With PBE+D3(BJ), we obtain for HfZrCl8 (P2) (+0.75% biaxial strain in the (001) plane) (remark: doubtful) a hole mass (harmonic mean over directions) of 2.103 m_e.